Simulation summary

r2SCAN+rVV10 run on hydroxylated monoclinic ZrO2(-111), with 4.5 bridging OH per nm², acetylacetone (enol) adsorbed, 1.33 nm² cell finished: change in the cell's dipole moment on adsorption (positive if its positive end points outward) = 0.67 e Å, zero-point correction to the adsorption energy = 0.05 eV, harmonic entropy of adsorption (250 °C, 1 bar) = -198 J/(mol K)
r2SCAN molecular dynamics run on fluorinated α-Al2O3(0001), with 5.1 terminal F and 5.1 bridging F per nm², recoil ejection of F from the surface, outward normal impulse on an outermost fluorine atom bound to 1 surface aluminum atom, 1.37 nm² simulation cell at 0 K (remark: not checked against measurements) finished: threshold recoil energy = 8.01 eV, ratio of the threshold recoil energy to the frozen-atom removal energy = 1.15
LAK on r2SCAN geometries run on gallium zinc oxide (amorphous, 5 Ga per 1 Zn), Zn atom (neighbours O at 1.92, 1.97, 2.03, 2.10 and 2.37 Å; nearest metal Zn at 3.00 Å; 4.25 Å from the defect) at an O vacancy holding two H (charge +1; as unbonded H and H on metal; the missing O was bonded to 3 Ga; nearest metals Ga at 1.7 Å, Ga at 2.1 Å, Ga at 2.5 Å, Ga at 3.0 Å and Ga at 3.4 Å) (remark: a learned potential made the glass; the isotropic part lacks core polarization; this form is never the stable one in HSE06) finished: isotropic ⁶⁷Zn hyperfine coupling = 6.0 MHz, principal ⁶⁷Zn hyperfine value (smallest in size) = 5.3 MHz, principal ⁶⁷Zn hyperfine value (middle in size) = 5.6 MHz, principal ⁶⁷Zn hyperfine value (largest in size) = 7.1 MHz
PBE0-D3(BJ)/SMD//B3LYP-D4 with no outer waters run on aqueous ligand substitution [VOF4(H2O)]⁻ + HF → [VF5(OH)]⁻ + H2O (remark: not checked against measurements, and ωB97M-V/SMD's mean absolute error on binding constants is 8.1 log units) finished: log10 of the equilibrium constant at 25 °C = -14.7
r2SCAN+rVV10 run on fluorinated silica glass (SiOF) at 7 at.% F (simulated as Si36F8O68), one N2 molecule, static structure, most stable location in one simulation box, center-to-nearest-atom distance in undisturbed glass: 3.11 Å, shortest contact: N···F 3.07 Å (remark: the glass is a bond-switching model) finished: harmonic wavenumber of the guest with the glass held still (highest mode) = 2490 cm-1, harmonic wavenumber of the guest with the glass held still (2nd highest mode) = 120 cm-1, harmonic wavenumber of the guest with the glass held still (3rd highest mode) = 100 cm-1, harmonic wavenumber of the guest with the glass held still (4th highest mode) = 80 cm-1, harmonic wavenumber of the guest with the glass held still (5th highest mode) = 60 cm-1, harmonic wavenumber of the guest with the glass held still (6th highest mode) = 40 cm-1
LAK + defect scattering theory run on zirconium trialuminide (I4/mmm), off-center Cl on the Zr site, Strukturbericht D0_23 (remark: not checked against measurements) finished: residual resistivity in the dilute limit (averaged over directions) = 54.8 μΩ cm per at.%
r2SCAN+rVV10 run on amorphous hydrogenated silicon carbonitride (a-SiCN:H) containing 39 at.% hydrogen (Si36N22C28H54 model), reaction Si-N + H2 → Si-H + H-N of one molecule with one Si-N bond, at one 1.78 Å bond picked as typical, with the attacked Si bonded to 3 N and 1 C, and the leaving N to 3 Si at angles of 120° and 125° to the bond, before the molecule comes (remark: the glass is a bond-switching model) finished: Bader charge of the attacked Si = 3.02 e, Bader charge of the leaving N = -2.29 e
PBEsol + non-self-consistent spin-orbit coupling on rescaled r2SCAN geometries run on iridium (Fm-3m), freestanding 1.11-nm-thick (111)-oriented thin film, 5 atomic layers thick, top surface covered by an ordered hydrogen overlayer at 7.8 atoms nm⁻², T = 300 K, current ∥ [1-21] (remark: not checked against measurements) finished: ballistic conductance per width (Fermi level shifted by -0.2 eV) = 21.0 G₀/nm, ballistic conductance per width (Fermi level shifted by -0.1 eV) = 21.0 G₀/nm, ballistic conductance per width (Fermi level shifted by +0.1 eV) = 19.9 G₀/nm, ballistic conductance per width (Fermi level shifted by +0.2 eV) = 19.3 G₀/nm
rev-vdW-DF2 run on MoOCl2 on the Mo/Si-terminated (110) surface of tetragonal MoSi2 finished: Mo-O bond length within the adsorbate = 2.05 Å
PBEsol (partly with r2SCAN force constants) + T-matrix and Boltzmann transport run on indium gallium zinc oxide (R3m), Nb_Ga, ordered approximant, net defect charge +2 e, 1×10²⁶ defects/m³, e-ph scattering omitted (remark: the same calculation in r2SCAN missed its lab check on dopants that give free carriers; the defect's scattering is probably a little low; the real, disordered material conducts heat much less well) finished: mean phonon-defect scattering rate (0.5 THz) = 0.014 ns⁻¹, mean phonon-defect scattering rate (1 THz) = 0.21 ns⁻¹, mean phonon-defect scattering rate (1.5 THz) = 1.1 ns⁻¹, mean phonon-defect scattering rate (2 THz) = 4.6 ns⁻¹, mean phonon-defect scattering rate (3 THz) = 38 ns⁻¹, mean phonon-defect scattering rate (4 THz) = 64 ns⁻¹
HSE06 (partly with r2SCAN force constants) + T-matrix and Boltzmann transport run on wurtzite aluminum nitride, Sb_Al, charge state +2, free-carrier scattering neglected, defect concentration 1 × 10²⁰ cm⁻³, T = 300 K, RTA (remark: the same calculation in r2SCAN missed its lab check on dopants that give free carriers; the defect's scattering is probably a little low) finished: phonon frequency (below which 50% of the heat is carried) = 5.3 THz, phonon mean free path (below which 50% of the heat is carried) = 92 nm
r2SCAN ΔSCF run on non-crystalline HfO2 confined between the (001) faces of two TiN electrodes, added O atom (bonded to 4 Ti at 1.89 to 1.90 Å; 3.2 Å into the electrode from the electrode's outer plane) at interstitial O (3.2 Å into the electrode from the electrode's outer plane) in a stack (remark: atoms' shifts narrowly missed their lab check; one small model of the interface; the stack has a lower, rebuilt form) finished: core-level O 1s binding energy (from the Fermi level, calibrated to one measured line) = 530.49 eV
DD-RSH-CAM + a hydrogenic model with r2SCAN's band mass run on beta-gallium oxide (C2/m), Si_Ga, Wyckoff position 4i, 4-fold coordinated by O, average bond length 1.85 Å (remark: the host's gap may be too wide; this method missed its lab check) finished: transition level above valence band (+1/0) = 5.71 eV, transition level below conduction band (+1/0) = 0.03 eV [lab value: Ga2O3 (β, C2/m): defect level below the conduction band 28 meV, or 0.028 eV (for Si, shallow donor, neutral state of negative-U donor; Si assignment proposed, EPR temperature dependence), defect level below the conduction band 31 meV, or 0.031 eV (single crystal, for Si, donor, donor density 1.4e17 cm-3, EFG bulk, temperature-dependent Hall effect)]
r2SCAN+rVV10 run on GaEt3 adsorbed on bare Si(100), with buckled dimers (p(2×2)), coverage 0.85 per nm², reacted: split into GaC4H10 (on Si) and C2H5 (on Si), 1 Ga-C bond opened (remark: this method missed its lab check; other products may be lower) finished: reactive adsorption energy from the gas (negative if exothermic) = -3.16 eV
DFT (r2SCAN) run on rutile GeO2 (P42/mnm), Zn on Ge's site, charge -2 finished: Bader charge of O (mean over 6 atoms 2.0 Å from the defect's centre) = -1.30 e, Bader charge of Ge (mean over 2 atoms 2.8 Å from the defect's centre) = 2.59 e, Bader charge of O (mean over 2 atoms 3.3 Å from the defect's centre) = -1.30 e, Bader charge of O (mean over 2 atoms 3.4 Å from the defect's centre) = -1.30 e, Bader charge of Ge (mean over 3 atoms 3.4 Å from the defect's centre) = 2.58 e
transition-state theory on rev-vdW-DF2//r2SCAN+rVV10 run on amorphous SiO2 with 4.1 OH per 100 Å² of surface, reaction O-H* + Mo(C6H6)2 → O-Mo(C6H6)(C6H6·H)*, cell footprint 1.45 nm², gas pressure set to 10 Pa (remark: this method missed its lab check on sticking probabilities; a lower path may exist; one patch of a glass that a learned potential made; the slab has a lower form) finished: Arrhenius activation energy of the reaction from the adsorbed state (250 °C) = 0.81 eV, log10 of the rate constant of the reaction from the adsorbed state in s⁻¹ (250 °C) = 4.5, log10 of the reverse rate constant in s⁻¹ (250 °C) = 5.4